Task: estimate the r2SCAN result for Ga2SeS2 (space group Cc) (T = 300 K).
Answer: phonon thermal conductivity 6.6 W m⁻¹ K⁻¹, κL (isotopically pure) 6.7 W m⁻¹ K⁻¹, κ_lat (grain size 100 nm) 3.3 W m⁻¹ K⁻¹, lattice heat diffusivity 4.1 mm²/s, isochoric heat capacity per unit volume 1.61 MJ/(m³ K) and Cv-weighted anharmonic phonon linewidth as % of frequency 1.1

Q: What does HSE06 + SOC give for holes in BPS4 (space group I222)?
A: The thermoelectric power (TEP) at 900 K with doping of 1e+18 per cubic centimetre is 755 uV/K, the thermoelectric power (TEP) at 900 K with doping of 1e+19 per cubic centimetre is 557 uV/K, the thermoelectric power (TEP) at 900 K with doping of 1e+20 per cubic centimetre is 359 uV/K and the thermoelectric power (TEP) at 900 K with doping of 1e+21 per cubic centimetre is 164 uV/K.

Q: What does r2SCAN + SOC give for IrPTe (space group P213) (remark: The undoped crystal's own electrons and holes change the coefficient by 10 μV/K or more up to 10¹⁸ per cm³ at 900 K, and the second set's often at heavier doping and lower temperature too. Those values hang on the gap, and on giving electrons and holes the same relaxation time. r2SCAN usually makes a gap too narrow. HSE06 gives these bands a gap of 1.45 eV)?
A: The intrinsic carrier concentration ni at T = 600 K is 3.6e+15 per cm³ and the intrinsic carrier concentration ni at T = 900 K is 2.2e+17 per cm³.

Q: What does r2SCAN give for BaCa2MgSi2O8 (space group P-3)?
A: The root-mean-square displacement of Ba along one axis at 0 K is 0.038 Å, the root-mean-square displacement of Ca along one axis at 0 K is 0.049 Å, the root-mean-square displacement of Mg along one axis at 0 K is 0.048 Å, the root-mean-square displacement of Si along one axis at 0 K is 0.040 Å and the root-mean-square displacement of O along one axis at 0 K is 0.059 Å.